DFT results

LaFeCoB2 (space group I-4m2), (100) surface, 7.3 Å film | r2SCAN meta-GGA | density of states within about 0.2 eV of the Fermi level 0.554 states/eV per atom
Ge2O3 (space group R-3), sheet, 2 layers | r²SCAN+rVV10 | ionization energy 5.99 eV
K4ZnSb2 (space group R-3m), (10-10) surface, 5.1 Å film | HSE06 hybrid DFT | theoretical band gap 0.51 eV
MgCd<sub>4</sub>S<sub>3</sub>Se<sub>2</sub> (space group P1), neutral Mg<sub>Cd</sub> defect (next to 3 S and 1 Se), 30 atoms/cell | HSE06 hybrid DFT | theoretical widest gap near the Fermi level 1.889 eV | theoretical gap between filled and empty levels 1.889 eV
Sr<sub>2</sub>PtZn (space group P2<sub>1</sub>/m), (010) surface plane, d<sub>slab</sub> = 6.6 Å | SevenNet-0 (machine-learned potential) | surface energy 0.46 J/m2
MnCo3Al4 (space group P4/mmm), (110) surface, 6.0 Å film | DFT (PBEsol) | work function 4.88 eV
NbMo4Cr (space group P4/mmm) | DFT (PBEsol) | lowest optical phonon at the zone centre (negative if imaginary) 95.66 cm⁻¹
Ta<sub>4</sub>MoSe<sub>10</sub> (space group Cm), neutral V<sub>Ta</sub> defect (site 1 of 4), 45 atoms/cell | r²SCAN+D3(BJ) | density of states within about 0.4 eV of the Fermi level 0.508 states/eV per atom
NbVGe₂Sb₂ (space group P4mm, No. 99), neutral niobium vacancy (Vac_Nb), pure-element reservoirs, 24-atom supercell | MS-B86bl (remark: doubtful: it includes the strain energy of another functional's geometry) | formation energy 2.42 eV
chalcopyrite zinc silicon arsenide, In<sub>Zn</sub> defect, on 1 of 8 sublattice sites | DFT (PBEsol) | substitution energy 1.13 eV
MnFe<sub>2</sub>F<sub>8</sub> (space group I-42m), (101) surface plane, d<sub>slab</sub> = 4.3 Å | LDA+U (remark: not the ground state) | net magnetic moment 1.36 μB/atom
MnRh5In4 (space group P4/mmm), (110) surface, 4.5 Å film | DFT (PBEsol) | net magnetic moment 0.40 μB/atom